Calculated properties

Task: estimate the r2SCAN result for cubic Ac<sub>4</sub>Se<sub>3</sub>SCl<sub>4</sub> in P-43m.
Answer: density 5.890 g/cm³, mean distance to the nearest neighbour 3.100 Å, lattice constant a 7.191 Å, mean distance from S to its 4 nearest neighbours 3.072 Å and mean distance from Se to its 4 nearest neighbours 3.128 Å